second transition state in the aqueous oxidation of the Ge-Si bond of Ge(SiH3)(OH)2-SiH3 (a cluster model of SiGe) by peracetic acid, 3 further explicit waters, etchant at 1 mol/L, multistep oxidation; at this point: Si-O forms and Ge-O breaks | ωB97M-V/SMD//B3LYP-D4 | WBI(Ge–Si_leaving): 0.91 | IAO partial charge of the central Ge: 0.80 e | charge of the departing Si atom in the intrinsic atomic orbital basis: 0.50 e
first transition state in the aqueous oxidation of the Ge-Si bond of Ge(SiH3)2(OH)-SiH3 (a cluster model of SiGe) by HO2⁻, 3 further explicit waters, etchant at 1 mol/L, multistep oxidation; at this point: Si-O forms | ωB97M-V/SMD//B3LYP-D4 | WBI(Ge–Si_leaving): 0.96 | IAO partial charge of the central Ge: 0.32 e | charge of the departing Si atom in the intrinsic atomic orbital basis: 0.43 e
the first transition state in the aqueous oxidation of the Ge-Si bond of GeH(SiH3)F-SiH3 (a cluster model of SiGe) by peracetic acid, 3 further explicit waters, etchant at 1 mol/L, multistep oxidation; at this point: Si-O forms and 3 H transfers | ωB97M-V/SMD//B3LYP-D4 | WBI(Ge–Si_leaving): 0.89 | IAO partial charge of the central Ge: 0.47 e | charge of the departing Si atom in the intrinsic atomic orbital basis: 0.58 e
the second transition state in the aqueous oxidation of the Ge-Si bond of Ge(OH)3-SiH3 (a cluster model of SiGe) by H2O2, 3 further explicit waters, etchant at 1 mol/L, multistep oxidation; at this point: Ge-Si breaks and H transfer | ωB97M-V/SMD//B3LYP-D4 | WBI(Ge–Si_leaving): 0.62 | IAO partial charge of the central Ge: 1.11 e | charge of the departing Si atom in the intrinsic atomic orbital basis: 0.69 e
TS1 for Ge-Si cleavage of Ge(SiH3)F2-SiH3 (SiGe cluster model) by aqueous F⁻, 3 further explicit waters, etchant at 1 mol/L, associative path; at this point: Ge-F forms | ωB97M-V/SMD//B3LYP-D4 | WBI(Ge–Si_leaving): 0.94 | IAO partial charge of the central Ge: 0.93 e | charge of the departing Si atom in the intrinsic atomic orbital basis: 0.46 e
the second transition state in the aqueous oxidation of the Ge-Si bond of Ge(OH)2F-SiH3 (a cluster model of SiGe) by peracetic acid, 3 further explicit waters, etchant at 1 mol/L, multistep oxidation; at this point: Si-O forms, Ge-Si breaks, O-O breaks and H transfer | ωB97M-V/SMD//B3LYP-D4 | WBI(Ge–Si_leaving): 0.91 | IAO partial charge of the central Ge: 1.36 e | charge of the departing Si atom in the intrinsic atomic orbital basis: 0.49 e
the first transition state in the aqueous cleavage of the Ge-Si bond of Ge(SiH3)(OH)2-SiH3 (a cluster model of SiGe) by water (helped by NH3), 3 further explicit waters, etchant at 1 mol/L, associative path; at this point: Ge-O forms and H transfer | ωB97M-V/SMD//B3LYP-D4 | WBI(Ge–Si_leaving): 0.94 | IAO partial charge of the central Ge: 0.83 e | charge of the departing Si atom in the intrinsic atomic orbital basis: 0.42 e | Ge-O Wiberg bond order (forming bond): 0.15
intermediate for Ge-Si bond breaking in aqueous HF etching of SiGe (cluster model GeH(SiH3)F-SiH3), 3 further explicit waters, etchant at 1 mol/L, associative path; at this point: adduct | ωB97M-V/SMD//B3LYP-D4 | WBI(Ge–Si_leaving): 0.97 | IAO partial charge of the central Ge: 0.56 e | charge of the departing Si atom in the intrinsic atomic orbital basis: 0.42 e
the first intermediate in the aqueous cleavage of the Ge-Si bond of Ge(SiH3)(OH)2-SiH3 (a cluster model of SiGe) by F⁻ with NH4⁺, 3 further explicit waters, etchant at 1 mol/L, its parts already together, associative path; at this point: adduct | ωB97M-V/SMD//B3LYP-D4 | WBI(Ge–Si_leaving): 0.94 | IAO partial charge of the central Ge: 0.88 e | charge of the departing Si atom in the intrinsic atomic orbital basis: 0.41 e | Wiberg bond index (WBI) for the new Ge-F bond: 0.24
second transition state in the aqueous cleavage of the Ge-Si bond of Ge(OSiH3)3-SiH3 (a cluster model of SiGe under its native oxide) by F⁻, 3 further explicit waters, etchant at 1 mol/L, associative path; at this point: Ge-O forms, Ge-Si breaks and H transfer | ωB97M-V/SMD//B3LYP-D4 | WBI(Ge–Si_leaving): 0.12 | IAO partial charge of the central Ge: 1.72 e | charge of the departing Si atom in the intrinsic atomic orbital basis: -0.23 e | Ge-O Wiberg bond order (forming bond): 0.44
transition state in the aqueous oxidation of the Ge-Si bond of GeH(SiH3)2-SiH3 (a cluster model of SiGe) by peracetic acid, 3 further explicit waters, etchant at 1 mol/L, one-step oxidation; at this point: Ge-O forms, Si-O forms, Ge-Si breaks, O-O breaks and H transfer | ωB97M-V/SMD//B3LYP-D4 | WBI(Ge–Si_leaving): 0.74 | IAO partial charge of the central Ge: -0.14 e | charge of the departing Si atom in the intrinsic atomic orbital basis: 0.66 e | Ge-O Wiberg bond order (forming bond): 0.14
aqueous GeH(OH)2-SiH3, before any attack on the bond shown by the dash | ωB97M-V/SMD//B3LYP-D4 | WBI(Ge–Si_leaving): 0.96 | IAO partial charge of the central Ge: 1.02 e | charge of the departing Si atom in the intrinsic atomic orbital basis: 0.44 e | highest occupied orbital eigenvalue εH: -10.414 eV | E_LUMO (possibly a diffuse state): 0.973 eV
aqueous species GeH(GeH3)(SiH3)–SiH3, bond at the dash intact, prior to any attack | ωB97M-V/SMD//B3LYP-D4 | WBI(Ge–Si_leaving): 0.99 | IAO partial charge of the central Ge: -0.08 e | charge of the departing Si atom in the intrinsic atomic orbital basis: 0.45 e | highest occupied orbital eigenvalue εH: -9.432 eV | E_LUMO (possibly a diffuse state): 1.057 eV
fourth transition state in the aqueous oxidation of the Ge-Si bond of Ge(SiH3)(OH)2-SiH3 (a cluster model of SiGe) by H2O2 with F⁻, 3 further explicit waters, etchant at 1 mol/L, its parts already together, multistep oxidation; at this point: Ge-O forms, O-O breaks and 2 H transfers | ωB97M-V/SMD//B3LYP-D4 | WBI(Ge–Si_leaving): 0.24 | IAO partial charge of the central Ge: 0.57 e | charge of the departing Si atom in the intrinsic atomic orbital basis: 0.89 e | Ge-O Wiberg bond order (forming bond): 0.19
transition state in the aqueous oxidation of the Ge-Si bond of Ge(SiH3)3-SiH3 (a cluster model of SiGe) by H2O2, 3 further explicit waters, etchant at 1 mol/L, one-step oxidation; at this point: Ge-O forms, Si-O forms, Ge-Si breaks, O-O breaks and 3 H transfers | ωB97M-V/SMD//B3LYP-D4 | WBI(Ge–Si_leaving): 0.47 | IAO partial charge of the central Ge: -0.42 e | charge of the departing Si atom in the intrinsic atomic orbital basis: 0.79 e | Ge-O Wiberg bond order (forming bond): 0.09
the first intermediate in the aqueous cleavage of the Ge-Si bond of Ge(OH)2F-SiH3 (a cluster model of SiGe) by HF2⁻, 3 further explicit waters, etchant at 1 mol/L, associative path; at this point: adduct | ωB97M-V/SMD//B3LYP-D4 | WBI(Ge–Si_leaving): 0.91 | IAO partial charge of the central Ge: 1.38 e | charge of the departing Si atom in the intrinsic atomic orbital basis: 0.41 e